Calculated properties

formula  space group  method  remark  result
Hg7NiOF  C2/m  r2SCAN  -  average volume per atom 20.7 Å³/atom
Cs6PdPt2  Immm  PBE  -  average volume per atom 48.1 Å³/atom
Ag2GeBr6  R-3  r²SCAN+rVV10  -  calculated density 5.34 g cm⁻³; decomposition energy ΔEd (compound minus competing phases) 88 meV atom⁻¹; energy of cohesion 2.60 eV per atom
Hf2CN4  P-3m1  r²SCAN+rVV10  -  net magnetic moment μ 0.00 μB per atom
V2Cs6Br5F7  Amm2  r²SCAN+U  the magnetic order is undecided  maximum local moment m_max 1.51 μ_B; volume magnetization μ0M 0.08 T; ferromagnetic stabilization energy relative to the lowest competing magnetic order 0.0 meV per magnetic atom
TaZrS3  P6322  r2SCAN  -  net magnetic moment μ 0.00 μB per atom
RbSbSe2  C2/c  PBE  -  average volume per atom 38.8 Å³/atom
TaGeB  Cmcm  PBE  -  average volume per atom 12.7 Å³/atom